DFT results

monolayer H-MoTe2 on a polar monolayer of α-In2Se3 (2×2 on √3×√3 cells, rotated by 30°, the polar layer strained to fit, as the polar layer's dipole switches from away from H-MoTe2 to toward it) was studied in optB86b-vdW (remark: not checked against measurements; rough, as the gap is nearly or fully closed; sensitive to the choice of valence shells), where its energy change per unit area equals 1.71 meV/Å^2.